L21 Ni2MnGa; WC; magnetic moment: 1.0 μ_B/atom [lab value: saturation moment per atom = 1.04 μB]
ZrFe6Ge6 [P6/mmm], +1.2% biaxial strain in the (11-20) plane; r²SCAN; magnetic moment: 1.1 μ_B/atom
monoclinic La8CoNi3O17 [C2]; PBE+U; magnetic moment: 0.2 μ_B/atom
hcp nickel [P63/mmc]; GGA-PBE; magnetic moment: 0.7 μ_B/atom [lab value: Ni (Fm-3m): saturation moment per atom = 0.606 μB (at absolute zero)]
monoclinic Li2Fe3NbO8 [Cc]; r²SCAN; magnetic moment: 0.0 μ_B/atom
orthorhombic AgMnTlO3 [Pnma]; r²SCAN; magnetic moment: 0.5 μ_B/atom
VSeTe [P-6m2], -3.6% biaxial strain in the (0001) plane; GGA-PBEsol; magnetic moment: 0.3 μ_B/atom
cubic Fe13Si3 [Pm-3m]; GGA-PBEsol; magnetic moment: 1.4 μ_B/atom
orthorhombic Sr2Ni2Al [Fdd2]; GGA-PBE; magnetic moment: 0.0 μ_B/atom
CdMnTe2 [Cm], +1.5% biaxial strain in the (001) plane, other dimensions held; PBEsol0; magnetic moment: 0.0 μ_B/atom
FeCo3 [Pmm2], -1% biaxial strain in the (001) plane; TPSS; magnetic moment: 1.8 μ_B/atom
orthorhombic SrMnTiSe4 [Imma], +3% biaxial strain parallel to (001); LDA; magnetic moment: 0.7 μ_B/atom